compound  space group  case  theory  work function [eV]
Mo3Al8  #12  (31-2) facet, terminated by Mo3Al8 over Mo3Al8  r2SCAN  4.55
Cu2ZnGeTe3S  #8  (10-1) facet, terminated by Te2S over Te  r2SCAN+rVV10  5.68
K3Mn2O8  R-3m  (01-12) surface, ending in O over K  r2SCAN  4.38
Nd3Ni2Sn7  #65  (001) facet, terminated by Nd2Sn3 over NdNi2Sn4  r2SCAN  3.56
niobium gallium carbide  #160  (01-12) facet, terminated by Nb over C, Nb and Ga  r2SCAN  3.62
La5Ag4Zn  P4/mmm  (100) surface, ending in 5 La over Ag4Zn  r2SCAN  2.96
Y3Mg2Ir2PdZn  #38  (010) facet, terminated by Y over Ir  r2SCAN  3.11
BiNiSe  P213  (201) surface, ending in Ni over BiSe2  r2SCAN  4.50